DFT results

ordered In0.5Ga0.5Se (P63mc, #186); PET-MAD-S 1.6+D3(BJ) (machine-learned potential); Voigt–Reuss–Hill shear modulus 16.86 GPa; VRH Young's modulus 42.63 GPa; elastic constant C11 79.81 GPa; elastic constant C12 23.52 GPa; elastic constant C13 10.94 GPa; elastic constant C33 40.10 GPa
TiP-type hafnium phosphide, P_Hf× center, in the hafnium-rich limit, using a cell of 32 atoms; LDA (remark: doubtful: it includes the strain energy of another functional's geometry); energy of formation 6.62 eV